DFT results

Within crystal optics for second-harmonic generation (r2SCAN's bands, shifted to HSE06's gap), GaSbSeS$_{2}$ (Cmc2$_{1}$) (wavelength: 2090) is found to have a birefringent walk-off at the best phase-matching orientation for a 2090 nm pump of 10.2 degrees, a 2090 nm birefringence of 0.492 and a shortest phase-matched second-harmonic wavelength of 594 nm.